Calculated properties

crystal & space group & theory & volume [Å³/atom] \\
\hline
Pt$_2$Au & Immm, orthorhombic & rSCAN & 16.0 \\